Computed values

Sc$_5$As$_4$Te (#194) by r2SCAN → density 5.05 g/cm³, energy above competing phases 4 meV/atom, cohesive energy 4.97 eV/atom, states at Fermi level 0.26 per eV per atom
ThNi$_2$In$_2$ (#11) by r2SCAN → density 9.64 g/cm³, cohesive energy 4.39 eV/atom, states at Fermi level 0.543 per eV per atom
Mg2ZnSe2S (Cmc21) by r2SCAN → volume 23.9 Å³ per atom
ordered SrSe$_{0.25}$S$_{0.75}$ (#12) by G0W0@HSE06 → least direct gap by G0W0 from HSE06 4.81 eV, excess of the least direct gap over the band gap by G0W0 from HSE06 0.39 eV
Zn$_2$SnS$_4$ (#121) by r2SCAN → volume 22.5 Å³ per atom
Al2SnTe (I-42d) by r2SCAN+rVV10 → magnetic moment 0.00 μB per atom
Ni$_5$Pd$_{12}$Zn (#65) by r2SCAN → volume 13.8 Å³ per atom
CoCrO4 (Cmcm) by derived from the RPA on the spins' coupling (on r2SCAN+U's orbitals) → lead of the best antiparallel order over parallel spins by the RPA 5 meV per magnetic atom
TiGeO$_4$ (#65), temperature: 300, carriers: electrons, doping: 19 by r2SCAN → mobility of electrons at 300 K by AMSET along the second-best axis 84 cm²/(V s), share of polar phonons in the pure crystal's scattering of electrons at 300 K 99 %, rate at which polar phonons scatter electrons in the pure crystal at 300 K 26.8 per ps, mobility with 10¹⁹ electrons per cm³ at 300 K by AMSET 107 cm²/(V s), conductivity with 10¹⁹ electrons per cm³ at 300 K by AMSET 172 S/cm, peak power factor with electrons at 300 K by AMSET along the best axis 9.2 μW/(cm K²)
CaCo$_2$As$_2$ (#139) by r2SCAN → density 6.32 g/cm³, energy above competing phases -3 meV/atom, cohesive energy 4.04 eV/atom, states at Fermi level 0.43 per eV per atom
NbNiB3 (Cmcm) by r2SCAN → formation energy -0.54 eV per atom
Pb$_3$CdSe$_4$ (#221) by HSE06 → computed band gap 0.00 eV
Ba$_2$CuO$_2$Se (#123) by r2SCAN → formation energy -2.03 eV per atom
LiBeP (#129) by diffusion Monte Carlo on cohesion (with LDA's fixed nodes, against r2SCAN) → correction by diffusion Monte Carlo to the cohesive energy -0.16 eV per atom
CoGa2O4 (Fd-3m), start: r²SCAN by DFT (r2SCAN) → band gap of the r2SCAN run from which G0W0 starts 1.68 eV
YMn4Al8(001) (#139) by r2SCAN → surface energy 1.71 J/m²
MnCo$_2$Sn$_3$ (#65) by r2SCAN → volume 17.9 Å³ per atom
Co$_3$In$_2$Ge$_2$ (#71) by PBEsol+DMFT at 600 K with a fixed double counting, paramagnetic → paramagnet's gap by DMFT 0.0 eV, mass enhancement by DMFT 1.54, electronic heat capacity coefficient γ by DMFT, per formula unit 18.6 mJ/(mol K²), instantaneous local moment by DMFT 1.389 μB, lasting local moment by DMFT 0.27 μB
CdInPS (#160) by r2SCAN → bulk modulus 64 GPa
Mg$_2$VO$_3$ (#164) by PBEsol+DMFT at 600 K, paramagnetic → largest instantaneous local moment along one axis by DMFT 2.96 μB, paramagnet's largest lasting local moment along one axis by DMFT 2.88 μB
CuGaGeS$_4$ (#82) by r2SCAN+rVV10 → bulk modulus 56 GPa
double perovskite Ba$_2$ScSbO$_6$ by r2SCAN → density 6.42 g/cm³, energy above competing phases -126 meV/atom, cohesive energy 5.72 eV/atom; vs experimental value: Ba2ScSbO6 (tetragonal): density 6.54 g/cm³
SnSb$_2$Te$_3$ (#156) by HSE06 → computed band gap 0.00 eV
CoC4H2O4·3H2O (P-1) by HSE06 → computed band gap 3.48 eV
SrAg$_2$GeS$_4$ (#40), (001) face by r2SCAN → surface energy 0.32 J/m²
ZrMn6GaGe5 (P-6m2), (20-21) surface by r2SCAN → surface energy 1.61 J/m²
Au$_3$InBi$_2$ (#63) by r2SCAN → bulk modulus 82 GPa
Rb2LiNbSe4 (Fddd) by GW (G0W0@HSE06) → computed band gap 3.39 eV
HgBeTe2 (I-42d) by r2SCAN+rVV10 → relative energy of the α-NaFeO2-type form 322 meV per atom
RbGeBr$_3$ (#33) by G0W0 with the Bethe-Salpeter equation (from r2SCAN) → computed optical gap by G0W0 and the Bethe-Salpeter equation 3.17 eV, energy of the lowest direct exciton by G0W0 and the Bethe-Salpeter equation 3.17 eV, computed binding energy of the exciton that the optical gap counts 0.31 eV; vs experimental value: RbGeBr3 (perovskite): band gap 2.74 eV
half-Heusler TiFeSb by r2SCAN → volume 18.0 Å³ per atom
blossite (Cu$_2$V$_2$O$_7$) by HSE06 → computed least direct gap 3.60 eV, density 3.95 g/cm³, energy above competing phases 12 meV/atom; vs experimental value: density 3.969 g/cm³ (α, single crystal, measured density)